Simulation summary

Pt(111) without adsorbates, one impact of a neutral 4 eV Xe atom, incident axis tilted 45° from the surface normal, two top-layer Pt atoms 1.61 and 1.20 Å off axis, slab T = 0 K, at the time step of largest force on the projectile / PBEsol on r²SCAN geometries (remark: not checked against measurements; one trajectory, not a mean) / E_pot relative to the resting slab plus the isolated projectile: 0.80 eV